Computed values

Co₂SbZr (space group P6₃/mmc) was studied in r²SCAN+rVV10, where its ΔHf equals -0.34 eV/atom. AgCl₆RhTl₂ (space group Fm3̄m) was studied in OFR2, where its ΔHf equals -0.88 eV/atom. Within vdW-DF, WSn2S4Se2 (space group C2/m) (remark: doubtful: it includes the strain energy of another functional's geometry) is found to have a ΔHf of -0.46 eV/atom. Within DFT (LDA), ZrNbSnS6 (space group P3m1) (remark: doubtful: it includes the strain energy of another functional's geometry) is found to have a ΔHf of -1.18 eV/atom. Al₃NiOs₂U₃ (space group P6̄2m) was studied in DFT (LDA) (remark: doubtful: it includes the strain energy of another functional's geometry), where its ΔHf equals -0.20 eV/atom. Mo₅Ta₂ (space group R3̄m) was studied in AM05 (remark: doubtful: it includes the strain energy of another functional's geometry), where its ΔHf equals -0.14 eV/atom. Within DFT-HSE06, CaCo₂Si₂ (space group I4/mmm) is found to have a ΔHf of -0.41 eV/atom. Hf2Fe2In (space group P4/mbm) was studied in MACE-MPA-0 (machine-learned potential), where its ΔHf equals -0.19 eV/atom. Within PET-OMat-S (machine-learned potential), CsN₂Nb (space group Fd3̄m) is found to have a ΔHf of -0.80 eV/atom. Within DFT-r2SCAN, Y3Au2Cu3 (space group P-62m) is found to have a ΔHf of -0.48 eV/atom. Within DFT-PBEsol, Cd₂Fe₃Ga (space group P4/mmm) is found to have a ΔHf of 0.20 eV/atom. Within DFT-r2SCAN, N₂OTaY (space group Fmmm) is found to have a ΔHf of -2.17 eV/atom. Within DFT-PBEsol, Ir4Cd3Si (space group I4/mmm) is found to have a ΔHf of 0.08 eV/atom. Within DFT (LDA), Ru7PtNi2 (space group P3m1) (remark: doubtful: it includes the strain energy of another functional's geometry) is found to have a ΔHf of 0.09 eV/atom. Within DFT-r2SCAN, CLu₂N₂O₂ (space group P3̄m1) is found to have a ΔHf of -2.39 eV/atom. Within DFT-HSE06, Fe₂Hf₃Ni (space group I4/mmm) (I4/mmm site ordering, fraction of unlike pairs = 56%) (remark: doubtful: it includes the strain energy of another functional's geometry) is found to have a ΔHf of 0.00 eV/atom. Au₂Se₃Si (space group Cmc2₁) was studied in PBEsol+D3(BJ) (remark: doubtful: it includes the strain energy of another functional's geometry), where its ΔHf equals -0.01 eV/atom. Within vdW-DF-cx, Ge₃Mg₄N₈Si (space group P4̄) (remark: doubtful: it includes the strain energy of another functional's geometry) is found to have a ΔHf of -0.95 eV/atom. FeAg8 (space group I4/mmm) was studied in DFT (LDA) (remark: doubtful: it includes the strain energy of another functional's geometry), where its ΔHf equals 0.18 eV/atom. C₄MoZr₃ (space group I4/mmm) was studied in PET-MAD-S 1.6 (machine-learned potential), where its ΔHf equals -0.75 eV/atom. Within DFT-PBEsol, NbCo6Ag5 (space group Cmmm) is found to have a ΔHf of 0.39 eV/atom. FeV (space group P4/nmm) was studied in DFT-r2SCAN (remark: doubtful), where its ΔHf equals -0.11 eV/atom. Within MS1, AlAs₂In₃N₂ (space group Cm) (remark: doubtful: it includes the strain energy of another functional's geometry) is found to have a ΔHf of -0.15 eV/atom. Within DFT-PBEsol, BeCu₂F₄ (space group I4̄2m) is found to have a ΔHf of -1.74 eV/atom. Within DFT-PBEsol, Cl₂FHKV (space group Pmmm) is found to have a ΔHf of -1.51 eV/atom. Sr2InBi5 (space group Cmmm) was studied in DFT-PBEsol, where its ΔHf equals -0.47 eV/atom. Within DFT-PBEsol, TbPdC2 (space group Amm2) is found to have a ΔHf of -0.23 eV/atom. Within RPA@r²SCAN, cadmium metasilicate (space group Pmma) is found to have a ΔHf of -2.19 eV/atom. In the lab, CdSiO3 (phase not stated) shows a formation enthalpy of -1189 kJ/mol (298 K). Within DFT-r2SCAN, TiVCu (space group Cmmm) is found to have a ΔHf of 0.02 eV/atom. Within DFT-r2SCAN, BaPb₂Zn (space group I4/mmm) is found to have a ΔHf of -0.32 eV/atom. Ba₂Fe₃O₅ (space group Cmmm) was studied in DFT-PBEsol, where its ΔHf equals -1.72 eV/atom. Within DFT-PBEsol, F₆NNaRb₂ (space group Fm3̄m) is found to have a ΔHf of -1.61 eV/atom.